Calculated properties

Compound & Space group & Functional & Computed VBM–CBM gap [eV] \\
\hline
Al3PAs2 & P3m1 & HSE06@PBE & 1.96 \\